Calculated properties

- Cr$_{4}$ZrMo$_{3}$N$_{8}$ (space group Cm), uniaxial strain ε = -3.6% along [010]: PET-OMat-S (machine-learned potential) E(ε) − E(0) 14.31 meV per atom, applied uniaxial stress (σ > 0 for tension) -13.97 GPa
- stannite-type Cu$_{2}$ZnSnS$_{4}$, uniaxial strain ε = +1.6% along [001]: DFT-PBEsol E(ε) − E(0) 0.777 meV per atom, applied uniaxial stress (σ > 0 for tension) 0.865 GPa
- TaTi$_{3}$Si$_{2}$Ge$_{2}$ (space group Pmmm), (100) biaxial strain, ε$_{∥}$ = -4.5%, ε$_{⊥}$ = 0: DFT-PBE E(ε) − E(0) 67.69 meV per atom, mean in-plane stress (negative in compression) -16.26 GPa
- rutile (TiO$_{2}$), +1.5% isotropic strain within the (110) plane: Buckingham (force field) E(ε) − E(0) 7.845 meV per atom, mean in-plane stress (negative in compression) 8.001 GPa